Simulation summary

With RPBE, we obtain for Sn₂PbSi (R3m, no. 160) (on the lattice of Sn2GeSi) a density of states within about 0.2 eV of the Fermi level of 0.089 states/eV per atom.